{"compound": "MnFe4AgSe8", "space_group": "F-43m", "method": "r2SCAN", "remark": "not the ground state", "atomic volume [Å3/atom]": 21.0}
{"compound": "SnGaLaCa", "space_group": "Amm2", "method": "PET-MAD-S 1.6 (machine-learned potential)", "atomic volume [Å3/atom]": 29.3}
{"compound": "AlCu3CdMg", "space_group": "P6_3mc", "method": "WC", "atomic volume [Å3/atom]": 14.3}
{"compound": "Ga2RhV5", "space_group": "P-4m2", "method": "r2SCAN", "atomic volume [Å3/atom]": 13.4}